Calculations on the (11-20) surface of trigonal CaAlSiH (space group P3m1) (slab thickness = 4.1 Å) with HSE12 yield an electron affinity (EA) of 3.22 eV.
With LDA, we obtain for the (001) surface of rock-salt gallium telluride (space group Fm-3m) (slab thickness = 14.5 Å) a work function of 4.89 eV.
With BLYP, we obtain for Zn_Ru^{0} in tetragonal TiRuZn (space group I4mm) (27-atom host supercell) a calculated energy of the lowest unoccupied state relative to the highest occupied state of 0.000 eV.
With r2SCAN+SOC, we obtain for the (101) surface of TaNb2Mo3 (space group P4/mmm) (12.1 Å film) a work function of 3.69 eV.
Calculations on the (11-20) surface of Cs2K2HgSb2 (space group R-3m) (9.1 Å film) with PBEsol yield an E_vac − E_VBM of 2.90 eV.
Calculations on Br_I (site 2 of 2) in rhombohedral Gd7RuI12 (space group R-3) (4.17% Br substitution) with PBEsol yield a calculated energy of the lowest unoccupied state relative to the highest occupied state of 0.000 eV.
With r²SCAN, we obtain for the (001) surface of HfTiBi (space group Pnma) (9.1 Å film) a surface energy of 1.27 J/m².
With PBEsol, we obtain for Ni substituting for Ti in β-Ti3Au (space group Pm-3n) (1 in 24) a substitutional energy of 0.32 eV.
Calculations on V_U^{0} in trigonal Li2UN2 (space group P-3m1) (30-atom cell, μi = μi(pure element)) with SCAN+rVV10 (remark: doubtful: it includes the strain energy of another functional's geometry) yield an E_form of 0.04 eV.
Calculations on Ta4W5 (space group P-3m1) with r²SCAN yield a calculated bandgap of 0.00 eV.
With HISS, we obtain for hexagonal germanium carbide (GeC) (space group P-6m2) a calculated lowest direct bandgap of 2.882 eV.
Calculations on monoclinic NbIr (space group P2_1/m) with optPBE-vdW yield a density of states N(E) averaged over approximately EF ± 0.2 eV of 0.705 states/eV per atom and an average electron speed at the Fermi level of 4.772 10⁵ m/s.